Calculated properties

| Crystal | Symmetry | System | Functional | Remark | Formation enthalpy [eV] |
|---|---|---|---|---|---|
| Ba2Rh3PdSb4 | P-4m2 | neutral Sb vacancy (site 3 of 3), 30-atom cell, from the pure elements | r2SCAN+SOC | doubtful: it includes the strain energy of another functional's geometry | 2.47 |